{"formula": "MoSTe", "sg": "No. 160", "case": "at 1 GPa", "xc": "TASK", "CBM effective mass [m_e]": 0.54}
{"formula": "PbZnSeTe", "sg": "No. 156", "xc": "WC", "CBM effective mass [m_e]": 0.31}
{"formula": "RbScO2", "sg": "P63/mmc", "case": "-4.5% biaxial strain in the (0001) plane", "xc": "DFT (PBE)", "CBM effective mass [m_e]": 0.59}
{"formula": "BiSbSe3", "case": "sheet", "xc": "TPSS", "CBM effective mass [m_e]": 0.13}
{"formula": "In2Ga3AsN4", "sg": "No. 1", "xc": "r2SCAN meta-GGA", "CBM effective mass [m_e]": 0.07}
{"formula": "Y8O8STe3", "sg": "No. 123", "xc": "DFT (PBEsol)", "CBM effective mass [m_e]": 1.98}
{"formula": "cubic BaTiO3", "case": "-3.6% [110] uniaxial strain", "xc": "TPSS", "CBM effective mass [m_e]": 0.58, "measured": "unstrained BaTiO3 (P4mm): electron mass 6.5 m_e"}
{"formula": "indium iodide (InI)", "sg": "No. 63", "case": "-1.6% [010] uniaxial strain", "xc": "rev-vdW-DF2", "CBM effective mass [m_e]": 0.23}
{"formula": "LuSc3AlN5", "sg": "R3m", "xc": "DFT (PBE)", "remark": "doubtful: the gap is so narrow that the bands may be inverted", "CBM effective mass [m_e]": 0.25}
{"formula": "lead zinc sulfide (PbZnS2)", "sg": "No. 166", "xc": "r2SCAN+rVV10", "CBM effective mass [m_e]": 0.22}
{"formula": "indium oxide (In2O3)", "sg": "No. 152", "case": "+1% (11-20) biaxial strain", "xc": "DFT (PBEsol)", "remark": "doubtful: the gap is so narrow that the bands may be inverted", "CBM effective mass [m_e]": 0.13, "measured": "unstrained In2O3 (Ia-3): electron mass 0.3 m_e (crystalline)"}
{"formula": "Al3As2Sb", "sg": "No. 156", "case": "+1.5% (10-10) biaxial strain", "xc": "PBEsol+D3(BJ)", "CBM effective mass [m_e]": 0.09}
{"formula": "LuH3O3", "sg": "No. 173", "case": "-3% (11-20) biaxial strain", "xc": "DFT (PBE)", "CBM effective mass [m_e]": 0.47}
{"formula": "CsCl-type TlCl", "xc": "MS2", "CBM effective mass [m_e]": 0.23, "measured": "electron mass 0.56 m_e (polaron mass, cyclotron resonance)"}
{"formula": "HfSi2O6", "sg": "No. 21", "xc": "DFT (PBEsol)", "CBM effective mass [m_e]": 0.58}
{"formula": "calcio-olivine (Ca2SiO4)", "case": "-1.5% (001) biaxial strain", "xc": "r2SCAN meta-GGA", "CBM effective mass [m_e]": 0.58}
{"formula": "Al4TeSeS2", "sg": "P3m1", "xc": "optB88-vdW", "CBM effective mass [m_e]": 0.48}
{"formula": "ordered CuGa0.5Al0.5S2", "sg": "No. 82", "xc": "vdW-DF2", "CBM effective mass [m_e]": 0.17}
{"formula": "magnesium lanthanum aluminum oxide (MgLaAlO4)", "sg": "No. 107", "xc": "r2SCAN meta-GGA", "CBM effective mass [m_e]": 0.38}
{"formula": "magnesium lead oxide (MgPb3O4)", "sg": "No. 107", "case": "+2.25% (001) biaxial strain", "xc": "DFT-LDA", "CBM effective mass [m_e]": 0.39}
{"formula": "ferroelectric LiNbO3", "sg": "R3c", "xc": "DFT (PBE)", "remark": "doubtful", "CBM effective mass [m_e]": 1.33}
{"formula": "ordered Cd0.25Zn0.75S", "sg": "No. 156", "case": "+3% (0001) biaxial strain", "xc": "DFT (PBEsol)", "CBM effective mass [m_e]": 0.15}
{"formula": "indium gallium oxide (InGaO3)", "sg": "No. 194", "case": "+1.6% (0001) biaxial strain", "xc": "DFT-LDA", "CBM effective mass [m_e]": 0.20}
{"formula": "ordered Al0.75In0.25N", "sg": "No. 221", "case": "at 3 GPa", "xc": "DFT (PBE)", "CBM effective mass [m_e]": 0.36}
{"formula": "potassium bismuth tin oxide (KBiSn2O6)", "sg": "No. 12", "xc": "DFT (PBE)", "CBM effective mass [m_e]": 0.38}
{"formula": "ordered In0.5Ga0.5S", "sg": "No. 23", "xc": "DFT (PBE)", "remark": "doubtful: the gap is so narrow that the bands may be inverted", "CBM effective mass [m_e]": 0.41}
{"formula": "ordered Cs0.5Li0.5I", "sg": "No. 164", "xc": "r2SCAN meta-GGA", "CBM effective mass [m_e]": 0.42}
{"formula": "calcium lead tin oxide (CaPbSn2O6)", "sg": "No. 123", "xc": "DFT-LDA", "CBM effective mass [m_e]": 0.27}
{"formula": "ZrSSe", "case": "two-dimensional (2D) nanosheet", "xc": "DFT (PBE)", "CBM effective mass [m_e]": 0.44}
{"formula": "LaLuSc2O6", "sg": "P4/mmm", "xc": "DFT (PBEsol)", "CBM effective mass [m_e]": 0.59}
{"formula": "ordered W0.25Mo0.75Te2", "sg": "No. 44", "xc": "DFT (PBE)", "remark": "doubtful", "CBM effective mass [m_e]": 0.49}
{"formula": "La2TiO5", "sg": "Pnma", "case": "+2% biaxial strain in the (001) plane", "xc": "r2SCAN meta-GGA", "CBM effective mass [m_e]": 2.33}